| compound | space group | method | bulk modulus [GPa] |
|---|---|---|---|
| Nb2BS MAX phase | - | r²SCAN | 191 |
| W2FeB2 | Immm, #71 | r²SCAN | 319 |
| Sc3Co2Al9 | Immm | r²SCAN | 101 |
| Cu3Au-type PdCu3 | - | r²SCAN | 169 |